molybdenum sulfoselenide (MoSeS) (P-3m1, #164)
functional: r2SCAN+D4
exfoliation energy: 18.3 meV Å⁻²
ionisation energy of a free-standing layer: 5.83 eV
total magnetic moment per area of an isolated single layer: 0 μB per nm²
computed minimum vertical gap of the isolated monolayer minus its band gap: 0.05 eV
computed band gap increase from bulk to freestanding monolayer: 0.71 eV